DD-r²SCAN predicts that Re on In's site in bixbyite In2O3 (Ia-3) (in its lowest form at each charge) (remark: the supercell may bias an open shell's anisotropy; not checked against measurements) has a min eig(Pij), elastic dipole tensor, q = +2, EF − E_VBM = 0 (positive for expansion) of -3.9 eV, an intermediate principal double-force moment of the defect (elastic dipole, positive = expansive), charge +2, Fermi level at the top of the valence band of -3.2 eV and a largest eigenvalue of the defect force-dipole tensor at charge +2, with the Fermi level at the valence band edge (positive when the defect expands the lattice) of -3.2 eV.

DFT-HSE06 gives the V(N)–As(N) complex in hexagonal gallium nitride (at the global minimum of its migration energy profile) (remark: a rival form or path lies close; not checked against measurements) a min eig(Pij), elastic dipole tensor, q = +1, EF − E_VBM = 0 (positive for expansion) of 15.8 eV, an intermediate principal double-force moment of the defect (elastic dipole, positive = expansive), charge +1, Fermi level at the top of the valence band of 21.7 eV and a largest eigenvalue of the defect force-dipole tensor at charge +1, with the Fermi level at the valence band edge (positive when the defect expands the lattice) of 22.6 eV.

DD-r²SCAN gives interstitial Si in 3C-SiC (F-43m) (in its lowest form at each charge) (remark: the spin is unsure; not checked against measurements) a min eig(Pij), elastic dipole tensor, q = +2, EF − E_VBM = 0 (positive for expansion) of 11.3 eV, an intermediate principal double-force moment of the defect (elastic dipole, positive = expansive), charge +2, Fermi level at the top of the valence band of 11.3 eV and a largest eigenvalue of the defect force-dipole tensor at charge +2, with the Fermi level at the valence band edge (positive when the defect expands the lattice) of 13.7 eV.

DFT-r2SCAN gives a vacancy of O next to interstitial H in HfSiO4 (I41/amd) (in its lowest form at each charge) (remark: not checked against measurements) a min eig(Pij), elastic dipole tensor, q = -1, EF − E_VBM = 0 (positive for expansion) of -8.8 eV, an intermediate principal double-force moment of the defect (elastic dipole, positive = expansive), charge -1, Fermi level at the top of the valence band of -1.1 eV and a largest eigenvalue of the defect force-dipole tensor at charge -1, with the Fermi level at the valence band edge (positive when the defect expands the lattice) of 5.8 eV.

DD-r²SCAN gives a Mg(Hf) center in ordered Hf₀.₅Zr₀.₅O₂ (Pc) (ordered phase of the alloy, minimum-energy defect configuration at each q) (remark: not checked against measurements) a min eig(Pij), elastic dipole tensor, q = -2, EF − E_VBM = 0 (positive for expansion) of -1.0 eV, an intermediate principal double-force moment of the defect (elastic dipole, positive = expansive), charge -2, Fermi level at the top of the valence band of 5.0 eV and a largest eigenvalue of the defect force-dipole tensor at charge -2, with the Fermi level at the valence band edge (positive when the defect expands the lattice) of 6.6 eV.

DD-r²SCAN gives the Cuᵢ–Mg(Hf) complex in baddeleyite-type hafnium oxide (most stable geometry for each charge state) (remark: not checked against measurements) a min eig(Pij), elastic dipole tensor, q = -1, EF − E_VBM = 0 (positive for expansion) of 2.4 eV, an intermediate principal double-force moment of the defect (elastic dipole, positive = expansive), charge -1, Fermi level at the top of the valence band of 5.4 eV and a largest eigenvalue of the defect force-dipole tensor at charge -1, with the Fermi level at the valence band edge (positive when the defect expands the lattice) of 10.6 eV.

DFT-r2SCAN predicts that the V(Mo)–Ru(Mo) complex in body-centered cubic molybdenum (at the global minimum of its migration energy profile) (remark: a rival form or path lies close; the same calculation in PBEsol missed its lab check) has a lowest principal value of the force dipole tensor (positive when it dilates the crystal) of -13.4 eV, an intermediate principal elastic dipole component (sign convention: positive = expansive) of -12.8 eV and a maximum eigenvalue of the elastic dipole tensor Pij (positive = expansive) of -12.8 eV.

DFT-r2SCAN predicts that C on O's site next to Mg on Ga's site in beta-Ga2O3 (C2/m) (in its lowest form at each charge) (remark: the pair may not be bound; the supercell may bias an open shell's anisotropy; not checked against measurements) has a min eig(Pij), elastic dipole tensor, q = -2, EF − E_VBM = 0 (positive for expansion) of 13.6 eV, an intermediate principal double-force moment of the defect (elastic dipole, positive = expansive), charge -2, Fermi level at the top of the valence band of 14.5 eV and a largest eigenvalue of the defect force-dipole tensor at charge -2, with the Fermi level at the valence band edge (positive when the defect expands the lattice) of 16.5 eV.

DFT-r2SCAN gives B on Al's site next to B on Al's site in wurtzite AlN (P63mc) (in its lowest form at each charge) (remark: the pair may not be bound; not checked against measurements) a minimum principal component of the elastic dipole tensor for q = 0 (positive = expansive) of -27.1 eV, an intermediate principal elastic dipole component, charge 0 (sign convention: positive = expansive) of -26.8 eV and an elastic dipole tensor, max. principal value (q = 0, > 0 for expansion) of -24.7 eV.

DD-r²SCAN gives the Zn(Ga)–Sn(In) complex in IGZO (P2/m) (cation-ordered phase, lowest-total-energy configuration at each defect charge) (remark: the supercell may bias an open shell's anisotropy; not checked against measurements) a min eig(Pij), elastic dipole tensor, q = +1, EF − E_VBM = 0 (positive for expansion) of 0.4 eV, an intermediate principal double-force moment of the defect (elastic dipole, positive = expansive), charge +1, Fermi level at the top of the valence band of 2.3 eV and a largest eigenvalue of the defect force-dipole tensor at charge +1, with the Fermi level at the valence band edge (positive when the defect expands the lattice) of 8.1 eV.

DFT-HSE06 predicts that an Oᵢ center in β-silicon nitride (most stable geometry for each charge state) (remark: the supercell may bias an open shell's anisotropy; not checked against measurements) has a min eig(Pij), elastic dipole tensor, q = +1, EF − E_VBM = 0 (positive for expansion) of 7.1 eV, an intermediate principal double-force moment of the defect (elastic dipole, positive = expansive), charge +1, Fermi level at the top of the valence band of 16.0 eV and a largest eigenvalue of the defect force-dipole tensor at charge +1, with the Fermi level at the valence band edge (positive when the defect expands the lattice) of 26.1 eV.

DFT-HSE06 gives interstitial H in zinc-blende GaAs (F-43m) (in its lowest form at each charge) a min eig(Pij), elastic dipole tensor, q = +1, EF − E_VBM = 0 (positive for expansion) of 4.6 eV, an intermediate principal double-force moment of the defect (elastic dipole, positive = expansive), charge +1, Fermi level at the top of the valence band of 4.6 eV and a largest eigenvalue of the defect force-dipole tensor at charge +1, with the Fermi level at the valence band edge (positive when the defect expands the lattice) of 8.5 eV.

DFT-r2SCAN predicts that a Mn(Zr) center in m-zirconia (most stable geometry for each charge state) (remark: the supercell may bias an open shell's anisotropy; not checked against measurements) has a min eig(Pij), elastic dipole tensor, q = -1, EF − E_VBM = 0 (positive for expansion) of -6.3 eV, an intermediate principal double-force moment of the defect (elastic dipole, positive = expansive), charge -1, Fermi level at the top of the valence band of 0.5 eV and a largest eigenvalue of the defect force-dipole tensor at charge -1, with the Fermi level at the valence band edge (positive when the defect expands the lattice) of 1.3 eV.

DFT-r2SCAN predicts that the Si(C)–B(C) complex in cubic diamond (carbon) (most stable geometry for each charge state) has a minimum principal component of the elastic dipole tensor for q = 0 (positive = expansive) of 22.5 eV, an intermediate principal elastic dipole component, charge 0 (sign convention: positive = expansive) of 33.0 eV and an elastic dipole tensor, max. principal value (q = 0, > 0 for expansion) of 33.0 eV.

DD-r²SCAN predicts that interstitial H in zinc-blende ZnS (F-43m) (in its lowest form at each charge) (remark: not checked against measurements) has a min eig(Pij), elastic dipole tensor, q = +1, EF − E_VBM = 0 (positive for expansion) of 5.9 eV, an intermediate principal double-force moment of the defect (elastic dipole, positive = expansive), charge +1, Fermi level at the top of the valence band of 5.9 eV and a largest eigenvalue of the defect force-dipole tensor at charge +1, with the Fermi level at the valence band edge (positive when the defect expands the lattice) of 8.9 eV.

DFT-HSE06 predicts that a Mo(Zn) center in wurtzite zinc oxide (most stable geometry for each charge state) (remark: not checked against measurements) has a min eig(Pij), elastic dipole tensor, q = +3, EF − E_VBM = 0 (positive for expansion) of 11.8 eV, an intermediate principal double-force moment of the defect (elastic dipole, positive = expansive), charge +3, Fermi level at the top of the valence band of 18.5 eV and a largest eigenvalue of the defect force-dipole tensor at charge +3, with the Fermi level at the valence band edge (positive when the defect expands the lattice) of 18.8 eV.

DFT-r2SCAN gives a Co(Al) center in α-alumina (R3̄c) (most stable geometry for each charge state) (remark: the supercell may bias an open shell's anisotropy; not checked against measurements) a min eig(Pij), elastic dipole tensor, q = -1, EF − E_VBM = 0 (positive for expansion) of 2.3 eV, an intermediate principal double-force moment of the defect (elastic dipole, positive = expansive), charge -1, Fermi level at the top of the valence band of 12.4 eV and a largest eigenvalue of the defect force-dipole tensor at charge -1, with the Fermi level at the valence band edge (positive when the defect expands the lattice) of 12.4 eV.

DFT-r2SCAN gives a Tiᵢ center in disilicon dinitride oxide (Cmc2₁) (at the global minimum of its migration energy profile) (remark: a rival form or path lies close; the supercell may bias an open shell's anisotropy; not checked against measurements) a min eig(Pij), elastic dipole tensor, q = +2, EF − E_VBM = 0 (positive for expansion) of -10.4 eV, an intermediate principal double-force moment of the defect (elastic dipole, positive = expansive), charge +2, Fermi level at the top of the valence band of -6.1 eV and a largest eigenvalue of the defect force-dipole tensor at charge +2, with the Fermi level at the valence band edge (positive when the defect expands the lattice) of -1.3 eV.

DD-r²SCAN predicts that a Zn(Y) center in cubic yttrium oxide (Ia3̄) (most stable geometry for each charge state) (remark: not checked against measurements) has a min eig(Pij), elastic dipole tensor, q = -1, EF − E_VBM = 0 (positive for expansion) of -7.0 eV, an intermediate principal double-force moment of the defect (elastic dipole, positive = expansive), charge -1, Fermi level at the top of the valence band of -7.0 eV and a largest eigenvalue of the defect force-dipole tensor at charge -1, with the Fermi level at the valence band edge (positive when the defect expands the lattice) of -2.8 eV.

DFT-PBEsol gives Mn on Al's site next to a vacancy of Al in Al (Fm-3m) (in the lowest form on its migration path) (remark: a rival form or path lies close; this method missed its lab check) a lowest principal value of the force dipole tensor (positive when it dilates the crystal) of -8.0 eV, an intermediate principal elastic dipole component (sign convention: positive = expansive) of -8.0 eV and a maximum eigenvalue of the elastic dipole tensor Pij (positive = expansive) of -7.5 eV.

DFT-HSE06 gives B on Si's site next to Sn on Si's site in diamond cubic Si (Fd-3m) (in its lowest form at each charge) a min eig(Pij), elastic dipole tensor, q = -1, EF − E_VBM = 0 (positive for expansion) of -4.2 eV, an intermediate principal double-force moment of the defect (elastic dipole, positive = expansive), charge -1, Fermi level at the top of the valence band of -4.2 eV and a largest eigenvalue of the defect force-dipole tensor at charge -1, with the Fermi level at the valence band edge (positive when the defect expands the lattice) of -2.7 eV.

DFT-HSE06 predicts that a Cᵢ center in zircon (ZrSiO₄) (at the global minimum of its migration energy profile) (remark: a rival form or path lies close; not checked against measurements) has a min eig(Pij), elastic dipole tensor, q = +4, EF − E_VBM = 0 (positive for expansion) of 8.8 eV, an intermediate principal double-force moment of the defect (elastic dipole, positive = expansive), charge +4, Fermi level at the top of the valence band of 13.0 eV and a largest eigenvalue of the defect force-dipole tensor at charge +4, with the Fermi level at the valence band edge (positive when the defect expands the lattice) of 22.3 eV.

DD-r²SCAN predicts that N on Ge's site next to interstitial H in diamond-cubic Ge (Fd-3m) (in its lowest form at each charge) has a minimum principal component of the elastic dipole tensor for q = 0 (positive = expansive) of -11.0 eV, an intermediate principal elastic dipole component, charge 0 (sign convention: positive = expansive) of -11.0 eV and an elastic dipole tensor, max. principal value (q = 0, > 0 for expansion) of 7.6 eV.

DFT-r2SCAN gives a Bᵢ center in zinc blende gallium phosphide (at the global minimum of its migration energy profile) (remark: not checked against measurements) a min eig(Pij), elastic dipole tensor, q = +1, EF − E_VBM = 0 (positive for expansion) of 0.8 eV, an intermediate principal double-force moment of the defect (elastic dipole, positive = expansive), charge +1, Fermi level at the top of the valence band of 8.2 eV and a largest eigenvalue of the defect force-dipole tensor at charge +1, with the Fermi level at the valence band edge (positive when the defect expands the lattice) of 18.0 eV.